Computed values

* low-density a-InGaZnO4 (ρ = 5.24 g/cm³), In atom (bonded to 5 O; 3.73 Å from the defect) at an O vacancy holding one H (charge +1; as H on metal; the missing O was bonded to 2 Ga and 1 Zn; nearest metals Ga at 1.7 Å, Ga at 1.8 Å, Zn at 3.4 Å, Ga at 3.9 Å and In at 3.9 Å): r2SCAN (remark: not checked against measurements; a learned potential made the glass; without the cell's charged background, about 0.2 eV higher per unit of positive charge; with the core hole its sign may differ) initial-state In 1s core-level shift (CLS) from the mean In binding energy in the defect-free film -0.30 eV, In 1s binding energy shift in the initial-state approximation, relative to the same atom without the defect 0.05 eV